Li3Tl2Br5 in C2/m by r2SCAN+rVV10 -> calculated lowest direct bandgap 3.81 eV, calculated E$_g$^SOC 3.14 eV